Computed values

SrCa3Ge4O12 (Pm)
functional: SevenNet-l3i5 (machine-learned potential)
volume: 11 A^3/atom

FeC<sub>4</sub>O<sub>4</sub> (#72), -2% [100] uniaxial strain
functional: rev-vdW-DF2
calculated band-gap energy: 2.0 eV